Computed values

RPBE gives BiPd2Y in Fm-3m, cubic (compare: mixture) a V0 (RPBE) of 21.59 Å3/atom and a RPBE formation energy of -0.727 eV/atom.